Calculated properties

1. rutile SnO2, initial structure: Imma: PBEsol bulk elastic modulus 198 GPa; vs lab value: bulk modulus = 212.3 GPa (adiabatic)
2. monoclinic ScAlSi2O7 (space group No. 5): MACE-MPA-0 (machine-learned potential) lowest zone-center optical phonon frequency (negative if imaginary) 104.5 cm⁻¹
3. Ga2Al2SbPAs2 (space group C2): r2SCAN cell volume per atom 24 Å³ per atom
4. rhombohedral ordered AlP0.5As0.5 (space group No. 166): PBE lattice parameter along the a axis 3.637 Å, lattice parameter c 18.27 Å, crystal density 3.806 g/cm³, average nearest-neighbour interatomic distance 2.568 Å, shortest center-to-vertex distance in the P coordination polyhedron 2.542 Å, maximum first-shell bond length around phosphorus 2.542 Å
5. perovskite ZnKF3 (space group No. 221), uniaxial strain ∥ [001]: -0.75%: GW (G0W0 from PBE) theoretical Eg (direct) 8.961 eV
6. monoclinic MgH2TeO5 (space group No. 15): SevenNet-l3i5 (machine-learned potential) lowest zone-center optical phonon frequency (negative if imaginary) 54.52 cm⁻¹
7. tetragonal ordered InAs0.5P0.5 (space group No. 115), uniaxial strain ∥ [001]: +1%: PET-OMAD-S (machine-learned potential) lowest zone-center optical phonon frequency (negative if imaginary) 59.07 cm⁻¹
8. orthorhombic Ni2PdPt3Co2 (space group No. 25), (100)-plane biaxial strain: -3%: PBE net magnetization 0.8 μ_B/atom
9. paraelectric NbLiO3 (space group No. 167), (0001) biaxial strain, ε∥ = +3%, ε⊥ = 0: PET-OMat-S (machine-learned potential) strain energy per atom 17.96 meV per atom, average in-plane normal stress (+ tensile, − compressive) 7.989 GPa
10. rhombohedral ordered Hf0.5Zr0.5C (space group No. 166), (11-20) biaxial strain, ε∥ = +2.4%, ε⊥ = 0: PET-OMAD-S (machine-learned potential) strain energy per atom 24.10 meV per atom, average in-plane normal stress (+ tensile, − compressive) 12.58 GPa
11. rhombohedral Mn3CdLi2O8 (space group No. 166): r2SCAN highest spin magnetic moment among all atomic sites 2.584 μ_B
12. trigonal GeBi2Sb2Se7 (space group No. 156), +3% shear, axes [1-100] and [0001]: rev-vdW-DF2 average nearest-neighbour interatomic distance 2.843 Å, shortest center-to-vertex distance in the Sb coordination polyhedron 2.805 Å, maximum first-shell bond length around antimony 3.025 Å
13. monoclinic GaSb4As5 (space group No. 8): HSE06@PBE theoretical E_gap 1.1 eV
14. rhombohedral AgRb3O2 (space group No. 167): SevenNet-0 (machine-learned potential) formation energy -0.9 eV/atom
15. tetragonal Al2GaBiSb4 (space group No. 115), at the lattice parameters of InGaAl2Sb4: PBE stiffness matrix element C11 76.94 GPa, stiffness matrix element C12 34.14 GPa, stiffness matrix element C13 48.50 GPa, stiffness matrix element C33 69.48 GPa, stiffness matrix element C44 -313.5 GPa
16. Ni2Cu (space group I4/mmm), +2% biaxial strain in the (001) plane: PBE net magnetization 0.3 μ_B/atom